clean Pt(111), reaction OMe* + H* → MeOH (ligand's removal by adsorbed hydrogen; following MeOH → OMe* + H*), in-plane supercell area 1.07 nm²
functional: r²SCAN+rVV10
remark: its electronic state is in doubt
transition-state interatomic distance of the H–O bond made in the reaction: 1.59 angstrom
TS bond length r(H–Pt), shortest of 3 bonds broken in the reaction: 1.63 angstrom
TS bond length r(H–Pt), longest of 3 bonds broken in the reaction: 3.56 angstrom
R(O-Pt) in the transition-state geometry, bond broken: 2.04 angstrom
lower limit of the transition-state imaginary frequency: 531 cm⁻¹

rutile TiO₂ (110) with no adsorbates, reaction H2S → SH* + H* (dissociative adsorption), in-plane supercell area 1.15 nm²
functional: r²SCAN+rVV10
remark: sensitive to the slab's thickness
transition-state interatomic distance of the H–O bond made in the reaction: 1.34 angstrom
transition-state interatomic distance of the S–Ti bond made in the reaction: 2.58 angstrom
R(H-S) in the transition-state geometry, bond broken: 1.54 angstrom
lower limit of the transition-state imaginary frequency: 661 cm⁻¹